r2SCAN+rVV10 run on Ho1 Mg1 P1 S1 (space group P3m1), spin polarization neglected finished: formation energy = -1.69 eV/atom
r2SCAN+U run on Mg1 O6 Pd1 V2 (space group Amm2) finished: formation energy = -2.11 eV/atom
DFT-r2SCAN run on Cu3 Sr1 (space group P-3) finished: formation energy = 0.05 eV/atom
r2SCAN+rVV10 run on Ca1 O12 Sn3 Ta2 (space group C2/c) finished: formation energy = -2.59 eV/atom
DFT-r2SCAN run on Ir1 O4 Si1 (space group P1) finished: formation energy = -1.91 eV/atom
DFT-r2SCAN run on LiMgCr6GaC3 (space group P3m1) finished: formation energy = 0.04 eV/atom
r2SCAN+U run on Co1 Ge1 Ni1 O4 (space group Imma) finished: formation energy = -1.58 eV/atom
revTPSS run on Ir1 La1 Si1 (space group P213) finished: formation energy = -0.92 eV/atom
DFT-r2SCAN run on La1 Mg1 Na1 O6 W1 (space group Pc) finished: formation energy = -2.88 eV/atom
DFT-r2SCAN run on As3 Cu2 Sr1 Ta1 (space group Pnna) finished: formation energy = -0.56 eV/atom
DFT-r2SCAN run on dolomite (calcium magnesium dicarbonate) finished: formation energy = -2.33 eV/atom; vs experimental value: formation enthalpy = -2326.3 kJ/mol (298.15 K)
r2SCAN+rVV10 run on Ag1 As1 Se3 (space group P21/c), spin polarization neglected finished: formation energy = -0.04 eV/atom